Computed values

Li2HgSiO4 in I-42m
functional: r²SCAN
calculated min. direct gap (incl. SOC): 2.60 eV

La3Th2UN6 in C2/m
functional: r²SCAN
average volume per atom: 17.3 Å^3/atom

scandium orthophosphate (ScPO4) in Cmcm
functional: r²SCAN
hole effective mass along a: 1.1 mₑ
b-axis hole mass mh,b: 2.0 mₑ
hole eff. mass (c direction): 45 mₑ

ZrRhPd in Cm
functional: r²SCAN
unscreened plasma frequency: 3.93 eV
√⟨v_F²⟩: 4.86 ×10⁵ m/s
ρλ: 16.5 ×10⁻¹⁶ Ω m²
min. plasma freq.: 3.49 eV
plasma frequency along the direction where it is highest: 4.61 eV
figure of merit ρλ along the optimal transport axis: 12.3 ×10⁻¹⁶ Ω m²